DFT results

r2SCAN run on BaCuTeO6 (space group P312) finished: lattice constant a = 5.140 Å, cell length c = 5.784 Å, mass density = 5.327 g/cm^3, mean nearest-neighbour distance = 2.010 Å, minimum interatomic distance = 1.923 Å
HISS run on wolframite-type FeVO4, (001) slab, d_slab = 4.8 Å (remark: not the ground state) finished: conduction band minimum below the vacuum level = 5.58 eV
HSE06 run on Ti3Te (space group Pm-3m), (111) slab, d_slab = 14.1 Å finished: WF = 3.82 eV
HISS run on CdHgSe2 (space group Cm), (010) slab, d_slab = 6.5 Å finished: conduction band minimum below the vacuum level = 4.11 eV
r2SCAN run on SrRhO6At (space group P312) finished: enthalpy of formation = -1.33 eV atom⁻¹
HSEsol run on HfPd2Sn, (110) surface slab, thickness ≈ 9 Å, Mg substituted for the outermost Hf finished: calculated energy band gap = 0.00 eV
TPSS run on WTe2, Se_Te center in a sheet, doped with 12.5% selenium (remark: doubtful) finished: conduction band minimum below the vacuum level = 3.71 eV
HSE06 run on Al4P2AsSb (space group P3m1), (11-20) slab, d_slab = 8.0 Å finished: E_surf = 0.63 J m-2
SCAN+rVV10 run on A15 Nb3Pt (space group Pm-3n), Mg substituting for Pt, 1 in 8 finished: density of electronic states g(E) within roughly 0.4 eV on either side of the Fermi level = 0.947 states/eV per atom
r2SCAN run on La3NPBi (space group P21/m), (001) surface, 9.3 Å film finished: E_surf = 0.64 J m-2
PBEsol run on Ga2AlN2As (space group Imm2) finished: enthalpy of formation = -0.38 eV atom⁻¹
HSE06 run on Mg4La2PtCu (space group Amm2) finished: density of electronic states g(E) within roughly 0.4 eV on either side of the Fermi level = 0.473 states/eV per atom
r²SCAN+D4 run on Lu2S3O (space group Cm) finished: mean atomic volume = 19.6 Å³/atom
rVV10 run on Ti5RhPd4 (space group P4/mmm), (101) surface, 8.4 Å film (remark: doubtful: it includes the strain energy of another functional's geometry) finished: E_surf = 2.24 J m-2
PBEsol run on FeCo4Al5 (space group P4/mmm) finished: lattice constant a = 2.824 Å, cell length c = 14.15 Å, mass density = 6.277 g/cm^3, mean nearest-neighbour distance = 2.439 Å, minimum interatomic distance = 2.434 Å
PET-MAD-S 1.6 (machine-learned potential) run on WMo3 (space group Pm-3n), neutral Mo-on-W antisite, 32-atom cell, W-rich finished: formation energy = -0.15 eV
optPBE-vdW run on Sc2Co7NiAl2 (space group Pm), far configuration finished: density of electronic states g(E) within roughly 0.4 eV on either side of the Fermi level = 1.179 states/eV per atom, spin polarisation of the electronic states near the Fermi level = -40.84 %, M_tot per cell = 12.24 Bohr magnetons, largest on-site spin moment = 1.026 Bohr magnetons
PBEsol run on ScPdSi (space group P-6m2), (11-20) slab, d_slab = 10.6 Å (remark: doubtful: the cells may differ in a second way, such as a distortion that only some of them made, so their differences needn't come from the stated change) finished: E_surf = 1.80 J m-2
r2SCAN run on Sr4PSe2 (space group Cmcm) finished: density of electronic states g(E) within roughly 0.4 eV on either side of the Fermi level = 0.417 states/eV per atom
PET-MAD-S 1.6 (machine-learned potential) run on MgTiZn2 (space group Fm-3m), (110) surface, 11.1 Å film finished: E_surf = 1.24 J m-2
HISS run on LaBrI2, Se substituting for Br in a sheet, 1 in 8 finished: calculated energy gap between occupied and unoccupied states = 2.129 eV, M_tot per cell = 1 Bohr magnetons, largest on-site spin moment = 0.710 Bohr magnetons
HISS run on AgInTiS3 (space group Cmcm), (010) slab, d_slab = 15.1 Å finished: calculated smallest valence-to-conduction band gap at the same k-point = 0.570 eV
PBEsol run on Sr2TaNbO6 (space group P4/mmm), neutral V_O center (next to 1 Nb and 1 Ta), relative to the pure elements, supercell of 30 atoms finished: formation energy = 6.10 eV
r2SCAN run on Cu3Zn (space group Pm-3m), (111) surface, 8.4 Å film finished: WF = 4.83 eV
r2SCAN run on Au3Ag6In2 (space group C2/m), (100) slab, d_slab = 8.7 Å finished: WF = 4.25 eV
PBEsol run on Ir3Si (space group I4/mcm), In substituting for Ir (13-fold site), 1 in 24 finished: density of electronic states g(E) within roughly 0.4 eV on either side of the Fermi level = 0.548 states/eV per atom
PBEsol+D3(BJ) run on CuAlSTe (space group Cc), (010) slab, d_slab = 7.9 Å finished: calculated energy band gap = 1.46 eV
PBEsol run on RbCdCrCl6 (space group P312), Mn_Cr center, 1 out of 6 (remark: doubtful) finished: calculated max. energy gap near E_F = 0.712 eV
PET-OMAD-S (machine-learned potential) run on BaSrAg2Zn2 (space group P-3m1) finished: enthalpy of formation = -0.23 eV atom⁻¹
LDA run on Ti3Ga (space group Pm-3m), (111) slab, d_slab = 9.2 Å finished: WF = 4.49 eV
SCAN+rVV10 run on TiRhP (space group P31m), neutral V_Ti center, cell size N_atoms = 27 finished: density of electronic states g(E) within roughly 0.4 eV on either side of the Fermi level = 0.689 states/eV per atom
MEAM (force field) run on Pd3Ni7 (space group C2/m) finished: mean atomic volume = 12.3 Å³/atom